First-principles data

N6Sc5Y (C2/m) by PET-MAD-S 1.6+D3(BJ) (machine-learned potential) => bulk modulus 190 GPa
Y2Fe5Ni5 (Amm2) by MACE-MPA-0 (machine-learned potential) => bulk modulus 121 GPa